{"compound": "dissociation of adsorbed cyclo[CCCHCHCHCH] into cyclo[CCCCHCHCH]* and H* on Rh(211)", "method": "RPBE//rev-vdW-DF2", "E_a from the adsorbed reactant [eV]": 1.04}
{"compound": "bare cubic TaN(100), distorted", "system": "surface Ta atom (bonded to H and 5 N; 0.5 Å below the adsorbate-free surface's top heavy atom) beside reacted H2S (split into SH (on Ta) and H (on Ta)), coverage 0.65 per nm²", "method": "r2SCAN ΔSCF on r2SCAN+rVV10 geometries", "remark": "its lab check passed, but had no case like this; the thin slab distorts; the surface is metastable, as it has a lower form; the slab is probably too thin, so it may be 0.4 eV off; other products may be lower", "ΔBE(Ta 4f7/2) vs. the substrate peak [eV]": -0.15, "initial-state contribution to the Ta 4f7/2 core-level shift relative to the substrate peak [eV]": -0.32, "core-hole screening contribution to the Ta 4f7/2 BE shift relative to the substrate signal [eV]": 0.17}